DFT results

[DFT-PBE] AuCuFe2P2 (space group P-4m2), lattice fixed to that of AuCuFe2As2: N(E) within ~0.2 eV of EF = 0.975 states/eV per atom, spin polarization around the Fermi energy = -53.10 %, largest atomic spin magnetic moment = 2.316 μ_B
[vdW-DF-C09] RuCoNi (space group C2/m), uniaxially strained by +3% along [010]: N(E) within ~0.2 eV of EF = 1.517 states/eV per atom, spin polarization around the Fermi energy = -18.90 %, largest atomic spin magnetic moment = 1.433 μ_B